DFT results

Q: What does r²SCAN on PBEsol geometries give for randomly distributed substitutional Mg on W sites in W in Im-3m (concentration of 3.0 per 100 host sites)?
A: The approximate W share of the projected DOS at the Fermi level is 100 % and the approximate Mg share of the projected DOS at the Fermi level is 0.0 %.

Task: estimate the r²SCAN on PBEsol geometries result for randomly distributed substitutional Mg on Al sites in CuAl2 in I4/mcm (c = 2.9/100 per lattice site, or 4% relative to Al sites only).
Answer: approximate Cu share of the projected DOS at the Fermi level 55 %, approximate Al share of the projected DOS at the Fermi level 44 % and approximate Mg share of the projected DOS at the Fermi level 1 %

Task: estimate the r²SCAN on PBEsol geometries result for randomly distributed substitutional Ir on Ni sites in NiSi in Pnma (c = 3.1/100 per lattice site, or 6% relative to Ni sites only).
Answer: approximate Ni share of the projected DOS at the Fermi level 77 %, approximate Si share of the projected DOS at the Fermi level 19 % and approximate Ir share of the projected DOS at the Fermi level 5 %